crystal & system & functional & remark & result \\
\hline
dehydrated a-SiO$_{2}$ (1.4 free OH nm⁻², strained and exposed Si) & reaction SnCl4 → SnCl3* + Cl* (opening one of the surface's Si-O bonds), lateral cell area 1.45 nm², under 10 Pa of gas & transition-state theory on r2SCAN+rVV10 & this method missed its lab check on sticking probabilities; an unconfirmed saddle; one patch of a glass that a learned potential made; the slab has a lower form; with estimated vibrations & Arrhenius activation energy at 250 °C, relative to the adsorbed state 0.66 eV; log10 of the prefactor of the reaction from the adsorbed state in s⁻¹ at 250 °C 13.1; log10 of the forward rate constant from the adsorbed state (s⁻¹) at 250 °C 6.8; log10 k$_{r}$ (reverse reaction, k$_{r}$ in s⁻¹) at 250 °C -9.0; log10 of the reactive sticking probability at 250 °C -2.6 \\
amorphous Si$_{3}$N$_{4}$ surface with 4.3 NH$_{2}$ nm⁻² and 4.3 NH nm⁻² & reaction C6H4N3* + H2 → benzotriazole + H* at a full inhibitor layer of benzotriazole (bound by benzotriazole + NH2* → C6H4N3* + NH3; 3.4 per nm²), lateral cell area 1.16 nm², under 10 Pa of gas & transition-state theory on HSE06-D3(BJ)//r2SCAN+rVV10 & r2SCAN+rVV10 missed its lab check on layers' densities and losses; its edge-sharing tetrahedra may be unusually reactive; one patch of a glass that a learned potential made; the slab has a lower form & Arrhenius activation energy at 250 °C, relative to the adsorbed state 2.33 eV; log10 of the forward rate constant from the adsorbed state (s⁻¹) at 250 °C -12.4; log10 k$_{r}$ (reverse reaction, k$_{r}$ in s⁻¹) at 250 °C -6.5; Arrhenius activation energy for product desorption into the gas phase at 250 °C 0.95 eV; log10 k$_{des}$ (k$_{des}$ in s⁻¹) for the gaseous product at 250 °C 8.5; log10 of the reactive sticking probability at 250 °C -24.8 \\
bare ruthenium(0001) & reaction Ru(dmpd)2 → C14H21Ru* + H* (by C-H scission; Ru(dmpd)2 = bis(2,4-dimethylpentadienyl)ruthenium) at a full inhibitor layer of butanethiol (bound by BuSH → C4H9S* + ½ H2; 5.7 per nm²), less one molecule per cell,, lateral cell area 1.57 nm², under 10 Pa of gas & transition-state theory on optB88-vdW//r2SCAN+rVV10 & not checked against measurements; an unconfirmed saddle; with estimated vibrations & Arrhenius activation energy at 250 °C, relative to the adsorbed state 2.70 eV; log10 of the forward rate constant from the adsorbed state (s⁻¹) at 250 °C -13.7; log10 of the reactive sticking probability at 250 °C -25.3 \\